Calculated properties

| crystal | space group | system | theory | remark | result |
|---|---|---|---|---|---|
| amorphous InGaZnO4 with a low mass density of 4.75 g cm⁻³ | - | O atom (bonded to 2 Ga and 1 Zn; 2.80 Å from the defect) at an O vacancy holding two H (charge +2; as one H on metal and a hydroxyl; the missing O was bonded to 2 In and 1 Zn; nearest metals In at 2.0 Å, Zn at 2.5 Å, Zn at 2.8 Å, Zn at 3.7 Å and Ga at 4.0 Å) | LAK on r²SCAN geometries | such values missed their lab check; a learned potential made the glass; includes a lasting rearrangement of the glass | ¹⁷O C_Q 3.74 MHz |
| otherwise H-saturated Ge(110) | - | reaction SiH2Cl* + H* → SiH2* + HCl(g) (elimination from an adsorbed fragment; the group's Cl leaves with the other site's H) at two bonded surface atoms (Ge-SiH2Cl and Ge-H), 1.36 nm² surface cell | r²SCAN+rVV10 | - | d(Cl–H) at the TS (bond formed) 1.44 Å; R(Si-Cl) in the transition-state geometry, bond broken 2.75 Å; R(Ge-H) in the transition-state geometry, bond broken 1.99 Å; lower bound on the imaginary vibrational wavenumber of the transition state 181 cm^-1 |
| diamond cubic Si | Fd-3m | Mg on Si's site, charge 0, spin 1, about C3v symmetry, nucleus: Si with 4 Si at 2.32 to 2.36 Å, 2.32 Å from the atom with the most spin, mean of 3 alike | DD-PBE0 on HSE06 geometries | the isotropic part lacks core polarization | isotropic hyperfine constant a(²⁹Si) 2.64 MHz; silicon-29 dipolar hyperfine coupling constant (A∥ − A_iso)/2 -0.86 MHz |
| CH3CH2C* → CH3CHC* + H* on Rh(111) | - | - | harmonic transition-state theory on RPBE//rev-vdW-DF2 | - | lg(k_fwd/s⁻¹) at 200 °C 4.0; lg(k_fwd/s⁻¹) at 300 °C 5.5; lg(k_fwd/s⁻¹) at 400 °C 6.6; log₁₀(k_−1/s⁻¹), reverse step, per site with θ = 1 for each reacting adsorbate, T = 300 °C 7.3 |
| unsupported (110) thin film of polar orthorhombic HfO2 (space group Pmn21) with a thickness of 2 metal-atom layers | - | bare slab, Miller indices for a 3.4 × 5.1 × 3.8 Å cell | r²SCAN+rVV10 | not checked against measurements | effective coordination number (ECN) in cation layer 1 from the surface, top and bottom averaged 5.7 |
| reaction Ru(dmbd)(CO)3* → Ru(CO)3* + dmbd* on Ru(0001) precovered with 3.8 NH per nm² | - | 1.59 nm² cell, dmbd: 2,3-dimethylbutadiene | r²SCAN+rVV10//rev-vdW-DF2 | the same calculation in rev-vdW-DF2 missed its lab check on clean surfaces' barriers; a lower path may have been missed; only an estimate, as no saddle converged | reaction barrier measured from the adsorbed reactant 1.88 eV; TS energy vs. gas-phase reactant -1.85 eV |
| Sn-doped rutile TiO2 (1 Sn replacing Ti in 8 formula units) | - | (110) film clamped to the lattice of IrO2, space group P1, the ideal rutile cell's axes a ≤ b, single domain at 0 K and fixed strain | r²SCAN+rVV10 with PBEsol's Born charges and ε∞ | this method missed its lab check; seems to include a switch that may be irreversible; the cell is polar, so this may be a frozen ferroelectric's response; undoped rutile TiO2 comes out much too soft | through-thickness large-signal dielectric constant κ for a ±1 MV/cm field swing 293; electric-field-induced polarisation at 1 MV/cm along the stiffer of the two film-normal directions 20.39 μC/cm²; stored energy density U (E = 1 MV/cm, out of plane, stiffer polarity) 11.06 J/cm³ |
| hydroxylated α-cristobalite SiO2(101) with 4.9 single silanols per nm² | - | reaction O-SiH(NMe2)2* + N2O → O-Si(NMe2)2(OH)* + N2 (oxidant's insertion; following O-H* + SiH(NMe2)3 → O-SiH(NMe2)2* + HNMe2; the grafted Si is bonded to one O of the surface), 1.63 nm² surface cell | r²SCAN+rVV10 | - | QTAIM (Bader) charge of the reacting Si atom at the transition state 3.11 e; QTAIM (Bader) charge of the reacting H atom at the transition state -0.41 e; QTAIM (Bader) charge of the reacting N atom at the transition state 0.06 e; QTAIM (Bader) charge of the reacting O atom at the transition state -0.52 e |
| rutile TiO2 | P42/mnm | Ag on Ti's site, net spin 1 μB at charge 0 and 0 μB at charge -1, in a metastable form at charge 0 | HSE06 + one-dimensional multiphonon theory | the spin is unsure; depends on the cell's size; the host also self-traps holes; other routes probably dominate; such values missed their lab check badly, and real capture can be far faster | σp (direct multiphonon, 300 K, q = -1) 2e-18 cm²; σp (direct multiphonon, 150 K, q = -1) 3.3e-18 cm²; σp (direct multiphonon, 450 K, q = -1) 1.4e-18 cm²; Cp (300 K, direct multiphonon capture, defect charge q = -1 before capture) 1.4e-11 cm³/s; activation energy of the hole capture cross section near 300 K for charge state -1 -0.02 eV |
| bixbyite In2O3 | Ia-3 | Fe on In's site, S6-symmetric In site, charge +2, 3 unpaired electrons, no free-carrier scattering, 1e20 defects/cm³, 300 K, relaxation-time approximation | r²SCAN + T-matrix and Boltzmann transport | this method missed its lab check on dopants that give free carriers; the defect's scattering is probably a little low; leaves out scattering by the defect's spin or reorientation; the change in the bonds probably reaches beyond the atoms calculated | phonon frequency at 50% cumulative lattice thermal conductivity 1.4 THz; phonon mean free path (MFP) at which cumulative κ reaches 50% of the total 130 nm |
| a-Al2O3 with an OH site density of 7.2 sites/nm² | - | reaction C3H9OSi* + H* → C3H10OSi at a full inhibitor layer of hexamethyldisilazane (bound by SiMe3(NHSiMe3) + H* → SiC3H9* + SiC3H11N; 2.7 per nm²), 1.11 nm² supercell | transition-state theory on r²SCAN+rVV10 | this method missed its lab check on layers' densities and losses; one patch of a glass that a learned potential made; the slab has a lower form | lg(r_net / s⁻¹) per site, competing pathways excluded, T = 150 °C 3.3; lg(r_net / s⁻¹) per site, competing pathways excluded, T = 250 °C 6.2; lg(r_net / s⁻¹) per site, competing pathways excluded, T = 350 °C 8.2; lg(r_net / s⁻¹) per site, competing pathways excluded, T = 450 °C 9.6 |
| amorphous In-Ga mixed oxide with a molar In-to-Ga ratio of 2:1 | - | In atom (bonded to 6 O; 2.57 Å from the defect) at interstitial H (charge -1; as H on metal; nearest metals In at 1.8 Å, In at 2.2 Å, Ga at 2.3 Å, In at 2.6 Å and Ga at 3.5 Å) | LAK on r²SCAN geometries | such values missed their lab check, which had only other elements; a learned potential made the glass; usually not the lowest form at this charge | ¹¹⁵In C_Q -317 MHz |
| reaction MoCp(CO)2(NO)* → Mo(CO)2(NO)* + (Cp)* on Mo(110) precovered with 4.6 H per nm² | - | surface cell area 1.75 nm² | harmonic transition-state theory on r²SCAN+rVV10//rev-vdW-DF2 | the same calculation in rev-vdW-DF2 missed its lab check on clean surfaces' barriers; DFT didn't follow the whole path; may be too fast, as any rise to the separated fragments isn't counted | lg(k_fwd/s⁻¹) at 200 °C -16.6; lg(k_fwd/s⁻¹) at 300 °C -11.3; lg(k_fwd/s⁻¹) at 400 °C -7.6; log10 of the reactive sticking coefficient at 300 °C, neglecting site blocking by the layer 0.0 |
| gas-phase reaction ZrF4(NHMe2) → ZrF4 + HNMe2 | - | - | a collision-limit estimate on r²SCAN-D4//PBE0-D3(BJ) | not checked against measurements | log10 of the upper-bound first-order rate constant (s⁻¹) in the high-pressure limit at 200 °C 6.2; log10 of the upper-bound first-order rate constant (s⁻¹) in the high-pressure limit at 300 °C 8.3; log10 of the upper-bound first-order rate constant (s⁻¹) in the high-pressure limit at 400 °C 9.7 |
| initially bare β-Si3N4(10-10), after replacing 1.5 N per nm² by 3 Cl each | - | removal of one surface atom as SiCl4(g), 1.32 nm² cell | HSE06//r²SCAN+rVV10 | not checked against measurements; a rebuilt layer, which a real surface needn't reach; an upper bound | lowest removal energy found among the sites, with any ligands supplied by the surface 8.82 eV |
| otherwise H-covered GaN(0001) | - | reaction C2H5* → H* + C2H4(g) (β-hydride elimination; the group's β H atom goes to a surface Ga atom that is two bonds from its site) at two neighbouring top atoms (Ga-C2H5 and Ga-H), H on three top atoms in four, 1.05 nm² cell | HSE06-D3(BJ)//r²SCAN+rVV10 | not checked against measurements | net reaction energy to the desorbed, separated products 1.86 eV; reaction energy to the adsorbed products, before desorption 0.97 eV; desorption energy of the gas-phase product 0.89 eV |